Computed values

Task: estimate the optB88-vdW//r2SCAN+rVV10 result for the reaction [C2H5O]* + HfCp(NMe2)3 → NMe2* + [C2H5O]Hf(C5H5)(NMe2)2 (HfCp(NMe2)3 = (cyclopentadienyl)tris(dimethylamido)hafnium) at a full inhibitor layer of ethanol (bound by EtOH → C2H5O* + ½ H2; 4.7 per nm²), less one molecule per cell, on clean Cu(111) surface (slab cell with a surface area of 1.48 nm²) (remark: not checked against measurements).
Answer: reaction energy (from the separated reactants to the adsorbed products) -1.27 eV and reaction energy (from the separated reactants to the separated products) -0.23 eV

Q: What does r2SCAN+rVV10//rev-vdW-DF2 give for SiI2N(C(CH3)(NCH3))(CH3)* → SiIN(C(CH3)(NCH3))(CH3)* + I* on the Si-terminated CoSi2(111) surface (remark: not checked against measurements)?
A: The reaction energy (each species adsorbed separately) is -0.54 eV.